First-principles data

BEEF-vdW run on Heusler ScCu2Ga in Fm-3m, #225 finished: DOS near EF (about ±0.2 eV) = 0.358 states/eV per atom, mean carrier speed at the Fermi energy = 6.033 10⁵ m/s
PBEsol run on Ta2WMo2C5 in P3m1, #156 (remark: doubtful: the average over energy may be far from the value at the Fermi level itself, and can even change the other way) finished: DOS near EF (about ±0.2 eV) = 0.418 states/eV per atom
r²SCAN+SOC run on ZrIr2In in Pmmm, #47 finished: DOS near EF (about ±0.2 eV) = 0.262 states/eV per atom, mean carrier speed at the Fermi energy = 7.024 10⁵ m/s
revTPSS run on Sc4Zn3Si in R-3m, #166 finished: DOS near EF (about ±0.2 eV) = 0.671 states/eV per atom
r²SCAN run on Ti4P5 in I4/m, #87 finished: DOS near EF (about ±0.2 eV) = 0.345 states/eV per atom
HSE12s run on 2H-Ag finished: DOS near EF (about ±0.2 eV) = 0.252 states/eV per atom, mean carrier speed at the Fermi energy = 14.63 10⁵ m/s
HSE06 run on Ta2PtPd in Cmmm, +1.5% biaxial strain in the (001) plane finished: DOS near EF (about ±0.2 eV) = 0.493 states/eV per atom, mean carrier speed at the Fermi energy = 6.455 10⁵ m/s, mean in-plane normal stress in the tension-positive convention = 7.656 GPa
HSE12 run on CaLi2As2 in P-3m1, #164, using the CaCu2As2 cell parameters finished: DOS near EF (about ±0.2 eV) = 0.522 states/eV per atom
LDA run on L10 TiAl, strained +3.6% in shear between [001] and [110] finished: DOS near EF (about ±0.2 eV) = 0.897 states/eV per atom, mean carrier speed at the Fermi energy = 3.710 10⁵ m/s, E_strained − E_unstrained = 7.775 meV per atom, τ = 4.532 GPa
r²SCAN+rVV10 run on LaRhBN in P4/nmm, #129 finished: DOS near EF (about ±0.2 eV) = 0.202 states/eV per atom
PBEsol+D3(BJ) run on BaCd2 in Fd-3m, #227, using the BaIn2 cell parameters finished: DOS near EF (about ±0.2 eV) = 0.962 states/eV per atom
vdW-DF3-opt1 run on rock salt ZrN in Fm-3m, #225, -3% uniaxial strain parallel to [111] finished: DOS near EF (about ±0.2 eV) = 0.318 states/eV per atom, mean carrier speed at the Fermi energy = 10.19 10⁵ m/s, E_strained − E_unstrained = 11.06 meV per atom, σ_uniaxial (tensile > 0) = -9.691 GPa
r²SCAN run on V2S3 in R-3c, #167 finished: DOS near EF (about ±0.2 eV) = 0.613 states/eV per atom
PBEsol run on A15 V3Ga in Pm-3n, #223, strained +5.4% in shear between [110] and [001] finished: DOS near EF (about ±0.2 eV) = 1.653 states/eV per atom, E_strained − E_unstrained = 1.834 meV per atom, τ = 1.334 GPa
HSE12s run on SrYZn2Si2 in P-3m1, #164 finished: DOS near EF (about ±0.2 eV) = 0.378 states/eV per atom
r²SCAN+SOC run on LaPdZn2Si in I4mm, #107 finished: DOS near EF (about ±0.2 eV) = 0.373 states/eV per atom
LDA run on Sc2RuIn in P4/mmm, #123, under an applied pressure of 1 GPa finished: DOS near EF (about ±0.2 eV) = 0.369 states/eV per atom, mean carrier speed at the Fermi energy = 5.667 10⁵ m/s
HSE06 run on CaLuGaSi in Amm2, #38, using the CaLaGaSi cell parameters finished: DOS near EF (about ±0.2 eV) = 0.475 states/eV per atom
LDA run on WTi3Si3Ge in Pm, #6 finished: DOS near EF (about ±0.2 eV) = 0.523 states/eV per atom
MS-B86bl run on NiGaSn in F-43m, #216 finished: DOS near EF (about ±0.2 eV) = 0.336 states/eV per atom, mean carrier speed at the Fermi energy = 9.764 10⁵ m/s
HSE06 run on PtPd2Cu in Cmmm, #65 finished: DOS near EF (about ±0.2 eV) = 0.676 states/eV per atom, mean carrier speed at the Fermi energy = 5.155 10⁵ m/s, arithmetic mean of the Voigt and Reuss shear moduli = 64.19 GPa, modulus of elasticity (Hill average) = 173.2 GPa, Poisson's ratio (Hill) = 0.349, longitudinal wave velocity of the polycrystalline aggregate = 4.498 km s⁻¹
vdW-DF2 run on Cs2NaCaF6 in Fm-3m, #225, under an applied pressure of 6 GPa finished: DOS near EF (about ±0.2 eV) = 1.981 states/eV per atom
r²SCAN+SOC run on rock salt TiC finished: DOS near EF (about ±0.2 eV) = 0.127 states/eV per atom
LDA (VWN) run on A15 Mo3Sn in Pm-3n, -2% biaxial strain in the (001) plane finished: DOS near EF (about ±0.2 eV) = 0.599 states/eV per atom